Simulation summary

scalar-relativistic r²SCAN predicts that a single gas-phase pair of neutral Si and Pb atoms (lowest electronic state found, interaction energy divided by the bare nuclear Coulomb repulsion) (remark: not checked against measurements; lacks spin-orbit coupling, which matters here) has a screening function at an interatomic distance of 1 Å of 0.00836, a screening function at an interatomic distance of 1.1 Å of 0.00589, a screening function at an interatomic distance of 1.2 Å of 0.00418, a screening function at an interatomic distance of 1.3 Å of 0.00296, a screening function at an interatomic distance of 1.4 Å of 0.00207 and a screening function at an interatomic distance of 1.5 Å of 0.00142.

scalar-relativistic r²SCAN gives an isolated pair of neutral Cs and W atoms (lowest electronic state found, the interaction energy over the bare nuclei's repulsion) (remark: not checked against measurements; lacks spin-orbit coupling, which matters here) a screening function at an interatomic distance of 1.2 Å of 0.00286, a screening function at an interatomic distance of 1.3 Å of 0.00208, a screening function at an interatomic distance of 1.4 Å of 0.00150, a screening function at an interatomic distance of 1.5 Å of 0.00108, a screening function at an interatomic distance of 1.6 Å of 0.000775 and a screening function at an interatomic distance of 1.8 Å of 0.000391.